Computed values

We ran DFT-HSE06 on rhombohedral Tl2Ta4O11 (R-3c) and found that its calculated band gap is 3.19 eV. We ran derived from a search for surface states (r²SCAN) on tetragonal ZnBeS2 (I-42d) (remark: may differ on a face or cut of like energy) and found that its share of the crystal's semilocal gap that the face keeps is 98 %. When the ThCr2Si2-type LaIr2Si2 (104) surface is calculated with DFT-r2SCAN, the surface energy is 1.61 J/m2. We ran HSE06+D3 on KMo2O4F5 (C2) and found that its calculated band gap is 5.82 eV. We ran DFT-r2SCAN on cubic TiV4O12 (P213) (element: O) and found that its energy of a vacancy of O in a face is 0.40 eV. When the (001) surface of NiCr2O7 (P21) (on: anion) is calculated with r²SCAN+U, the adsorption energy of H on an anion is -1.00 eV. We ran DFT-r2SCAN on rhombohedral KY4Th3As6Te2 (R-3m) and found that its magnetic moment is 0.00 μB/atom. We ran DFT-r2SCAN on Ni2RhO4 (Imma) and found that its magnetic moment is 0.14 μB/atom. We ran HSE06+TS (on r²SCAN+D4's structures) on orthorhombic GaGe2Si15Te2 (Cmc21) (scheme: MBD-FI, parts: layers) and found that its exfoliation energy in HSE06+TS is 19.3 meV/Å². We ran G0W0@r²SCAN (with r²SCAN's spin-orbit coupling added) on orthorhombic CdSe2 (Pbca) and found that its calculated least direct gap by G0W0 with spin-orbit coupling is 1.60 eV and its calculated excess of the least direct gap over the band gap by G0W0 with spin-orbit coupling is 0.13 eV. When monoclinic SnGe2S3 (P21/m) is calculated with r²SCAN+rVV10, the calculated band gap is 0.52 eV. When Mg8ZnSe9 (P3m1) is calculated with r²SCAN+rVV10, the volume is 20.1 Å³/atom. When the rhombohedral Sc6Cu6Be14Zn3 (0001) surface (R-3m) is calculated with DFT-r2SCAN, the surface energy is 1.93 J/m2. When tetragonal Cu16In8Al7ReS32 (P-4) is calculated with r²SCANh, the density is 4.38 g/cm³. When alpha-ZrMo2O8 is calculated with r²SCAN+rVV10, the formation energy is -2.54 eV/atom. We ran DFT-HSE06 on monoclinic CsIr(SO4)2 (C2/m) and found that its calculated least direct gap is 3.72 eV, its calculated band gap with spin-orbit coupling is 3.72 eV, its density is 4.70 g/cm³ and its energy above competing phases is 8 meV/atom.